Calculated properties

- chalcopyrite silver gallium disulfide, (1 1 0) facet, t_film = 10.2 Å: PBE0@PBE calculated smallest direct gap 3.436 eV; vs lab value: bulk AgGaS2 (I-42d): band gap = 2.76 eV (298 K)
- ordered Hf0.5Zr0.5H2 (#74), Nb(Zr) center (site 2 of 2), substituted fraction x = 1/4: r2SCAN meta-GGA lattice constant a 6.443 angstrom, lattice parameter b 10.08 angstrom, lattice parameter c 6.460 angstrom, mean dopant-site bond length (CN = 8) 2.001 angstrom, relative change in volume per atom -1.824 %